First-principles data

Li3Ce3PuS8 (space group R-3m) by r2SCAN -> site moments (Ce) 0.85 μB, site moments (Pu) 4.34 μB
I2Se2TiV (space group No. 44) by r2SCAN+rVV10 -> site moments (Ti) 0.68 μB, site moments (V) 2.00 μB
Cu3MnO6 (space group No. 65) by r2SCAN+U -> site moments (Mn) 3.42 μB
Ti6MnAs2 (space group P-62m) by r2SCAN -> site moments (Mn) 2.08 μB
CsNaWBr6 (space group P-31c) by r2SCAN+U+rVV10 -> site moments (W) 1.41 μB
C12H10CuN4O4 (space group No. 14) by r2SCAN+rVV10 -> site moments (Cu) 0.65 μB
CuS4TiV (space group No. 51) by r2SCAN -> site moments (V) 1.65 μB
ScMgCo (space group Cmcm) by r2SCAN -> site moments (Sc) -0.22 μB, site moments (Co) 1.31 μB
Ag6F12Sn (space group No. 148) by r2SCAN -> site moments (Ag) 0.22 μB
TlNp(SO4)2 (space group C2/m) by r2SCAN -> site moments (Np) 3.52 μB
BaCu2EuP2 (space group No. 164) by r2SCAN -> site moments (Eu) 6.76 μB, site moments (P) -0.04 μB
KEuCu2F8 (space group I422) by r2SCAN+U -> site moments (Eu) 5.93 μB, site moments (Cu) 0.79 μB, site moments (F) 0.04 μB
Tl2Mn2SbSe6 (space group C2/m) by r2SCAN+rVV10 -> site moments (Mn) 3.83 μB
CoNi2Zn (space group No. 65) by r2SCAN -> site moments (Co) 2.06 μB, site moments (Ni) 0.47 μB
TlCeMgS3 (space group Pnma) by r2SCAN+rVV10 -> site moments (Ce) 0.99 μB
As4IrLa2Ni3 (space group No. 115) by r2SCAN -> site moments (Ir) 0.40 μB